Computed values

When triclinic Li$_4$TeO$_5$ in P$\bar{1}$, no. 2 is calculated with DFT (r2SCAN), the r2SCAN high-frequency relative permittivity is 3.19.

We ran DFT (r2SCAN) on rhombohedral B$_6$P in R$\bar{3}$m, no. 166 and found that its r2SCAN high-frequency relative permittivity is 7.29.

We ran DFT (r2SCAN) on delafossite CuGaO$_2$ and found that its r2SCAN high-frequency relative permittivity is 5.47.

When cubic MgS$_2$ in Pa$\bar{3}$, no. 205 is calculated with DFT (r2SCAN), the r2SCAN high-frequency relative permittivity is 5.14.

We ran DFT (r2SCAN) on Na4Mg3CdZn4Al4S16 in I-4 and found that its r2SCAN high-frequency relative permittivity is 4.24.

We ran DFT (r2SCAN) on monoclinic LaY$_2$BiTa$_2$O$_{12}$ in P2/c, no. 13 and found that its r2SCAN high-frequency relative permittivity is 4.57.